First-principles data

| Crystal | Space group | Theory | Average volume per atom [Å3/atom] |
|---|---|---|---|
| Pb2GaNbO6 | Cmc21 | DFT-r2SCAN | 12.8 |
| 2H-NaTaS2 | - | DFT-r2SCAN | 17.6 |
| SrPb2Sn | P4/mmm | DFT-PBEsol | 29.3 |
| ZrCd2Pb | P4/mmm | DFT-PBE | 22.9 |
| ErRu2P2 | I4/mmm | DFT-r2SCAN | 15.3 |
| WMoO6 | Pm | r2SCAN+D4 | 12.5 |
| RbNbMoO6 | R3m | DFT-r2SCAN | 14.1 |
| AgBrCl4 | I4/mcm | r2SCAN+rVV10 | 24.0 |